DFT results

Formula & System & Theory & Remark & Result \\
\hline
hexagonal wurtzite Al₀.₈₆Sc₀.₁₄N(0001) slab between the V-terminated (111) surfaces of two VN electrodes shorted together & abrupt-interface single-domain slab with 8 cation planes, minority cations forming ordered zigzag chains, film lattice imposed in plane on NaCl-structure VN, polarization directed toward higher plane numbers & r2SCAN+rVV10 & not checked against measurements & density of states at the Fermi level in cation plane 7 0.0059 per eV per cation; density of states at the Fermi level in cation plane 8 0.028 per eV per cation \\
short-circuited Pt(111)/wurtzite Al₀.₈₆B₀.₁₄N(0001)/Pt(111) capacitor & thickness 8 cation layers, zigzag-chain ordering of the minority cation, fcc-Pt strained to the film's in-plane lattice, single domain, abrupt interfaces, P pointing from the first layer to the last & r2SCAN+rVV10 & not checked against measurements; an electrode reconstructed & density of states at the Fermi level in cation plane 7 0.0031 per eV per cation; density of states at the Fermi level in cation plane 8 0.0078 per eV per cation \\
shorted BaTiO₃-based FeCAP (P4mm phase, (001) orientation) with Pt(001) electrodes & 17 cation planes thick, ending in TiO2, fcc Pt strained to fit the film, abrupt single-domain model, with Al in place of all the outermost cations at its top interface, polarized toward the top interface, reached by spontaneous reversal from the opposite polarity, planes counted from the interface that the polarization points away from & r2SCAN+rVV10 & not checked against measurements & density of states at the Fermi level in cation plane 7 0.00053 per eV per cation; density of states at the Fermi level in cation plane 8 1.7e-05 per eV per cation; density of states at the Fermi level in cation plane 9 0.0020 per eV per cation; density of states at the Fermi level in cation plane 10 7.6e-05 per eV per cation; density of states at the Fermi level in cation plane 11 0.0095 per eV per cation; density of states at the Fermi level in cation plane 12 0.00030 per eV per cation \\
zero-bias junction of FE Hf₀.₅Zr₀.₅O₂(001) (Pca2_1) with Ti-terminated TiN(111) on both sides & 8 cation planes thick, ordered alloy, rock-salt TiN strained to fit the film, abrupt single-domain model, polarization counted from cubic fluorite, with Pt in place of the metal of the electrode's first plane at its top interface, polarized away from the top interface, planes counted from the interface that the polarization points away from & r2SCAN+rVV10 & not checked against measurements; an electrode reconstructed; the film became distorted at an interface & density of states at the Fermi level in cation plane 7 0.030 per eV per cation; density of states at the Fermi level in cation plane 8 0.30 per eV per cation \\
a shorted capacitor of wurtzite AlN (0001) between RhAl(110) electrodes & 8 cation planes thick, CsCl-type RhAl strained to fit the film, abrupt single-domain model, polarized from bottom to top, with one N moved from the film's outermost layer into the electrode at the top interface, one per 83 Å², neutral cell, planes counted from the interface that the polarization points away from & r2SCAN+rVV10 & not checked against measurements; the electrode is strained by up to 6.4% & density of states at the Fermi level in cation plane 7 0.0044 per eV per cation; density of states at the Fermi level in cation plane 8 0.015 per eV per cation \\
short-circuited W(110)/wurtzite Al₀.₇₅Y₀.₂₅N(0001)/W(110) capacitor & 8 cation planes thick, ordered alloy with zigzag chains of the rarer cation, bcc W strained to fit the film, single domain, planes counted from the interface that the polarization points away from & r2SCAN+rVV10 & not checked against measurements; the electrode is strained by up to 5.4%; an interface reacted & density of states at the Fermi level in cation plane 7 0.033 per eV per cation; density of states at the Fermi level in cation plane 8 0.099 per eV per cation \\
short-circuited Ni(111)/wurtzite ZnO(0001)/Ni(111) capacitor & monodomain ferroelectric 8 cation layers thick, fcc Ni strained to be commensurate with it, sharp interfaces, layers indexed from the interface where P points into the film & r2SCAN+rVV10 & not checked against measurements & density of states at the Fermi level in cation plane 7 0.0070 per eV per cation; density of states at the Fermi level in cation plane 8 0.034 per eV per cation \\
a shorted capacitor of wurtzite AlN (0001) between Al(111) electrodes & 8 cation planes thick, fcc Al strained to fit the film, abrupt single-domain model, polarized from bottom to top, with one N vacancy in the outermost layer at the bottom interface, one per 58 Å², neutral cell, planes counted from the interface that the polarization points away from & r2SCAN+rVV10 & not checked against measurements; an electrode reconstructed & density of states at the Fermi level in cation plane 7 0.0035 per eV per cation; density of states at the Fermi level in cation plane 8 0.029 per eV per cation \\
shorted KNbO₃-based FeCAP (P4mm phase, (001) orientation) with Au(001) electrodes & 16 cation-plane slab terminated by NbO₂ at the bottom and KO at the top, Au electrodes (fcc) strained in-plane to the film, abrupt interfaces, single domain, P up (away from the bottom interface), planes counted starting at the interface P points away from & r2SCAN+rVV10 & not checked against measurements & density of states at the Fermi level in cation plane 7 1.3e-05 per eV per cation; density of states at the Fermi level in cation plane 8 5.6e-08 per eV per cation; density of states at the Fermi level in cation plane 9 7.2e-06 per eV per cation; density of states at the Fermi level in cation plane 10 3.2e-08 per eV per cation; density of states at the Fermi level in cation plane 11 8.5e-05 per eV per cation; density of states at the Fermi level in cation plane 12 3.9e-07 per eV per cation \\
shorted PbZr₀.₅Ti₀.₅O₃-based FeCAP (P4mm phase, (001) orientation) with Pt(001) electrodes & 16 cation planes thick, ending in (Zr,Ti)O2 below and PbO above, ordered alloy, fcc Pt strained to fit the film, abrupt single-domain model, polarized away from the top interface, planes counted from the interface that the polarization points away from & r2SCAN+rVV10 & not checked against measurements & density of states at the Fermi level in cation plane 7 2e-05 per eV per cation; density of states at the Fermi level in cation plane 8 3.4e-06 per eV per cation; density of states at the Fermi level in cation plane 9 2.5e-06 per eV per cation; density of states at the Fermi level in cation plane 10 1.1e-05 per eV per cation; density of states at the Fermi level in cation plane 11 1.6e-05 per eV per cation; density of states at the Fermi level in cation plane 12 0.00020 per eV per cation \\
Mo/o-ZrO₂/Mo stack in short circuit ((001)-oriented Pca2_1 film, (110)-oriented metal) & 8 cation planes thick, bcc Mo strained to fit the film, abrupt single-domain model, polarization counted from cubic fluorite, with 1/2 N added for each outermost cation at its top interface, polarized toward the top interface, planes counted from the interface that the polarization points away from & r2SCAN+rVV10 & not checked against measurements & density of states at the Fermi level in cation plane 7 0.0092 per eV per cation; density of states at the Fermi level in cation plane 8 0.12 per eV per cation \\
short-circuited Pt(111)/wurtzite AlN(0001)/Pt(111) capacitor & 8 cation planes thick, fcc Pt strained to fit the film, abrupt single-domain model, with 1/3 H added for each outermost cation at its top interface, polarized away from the top interface, planes counted from the interface that the polarization points away from & r2SCAN+rVV10 & not checked against measurements; an electrode reconstructed & density of states at the Fermi level in cation plane 7 0.0046 per eV per cation; density of states at the Fermi level in cation plane 8 0.0095 per eV per cation \\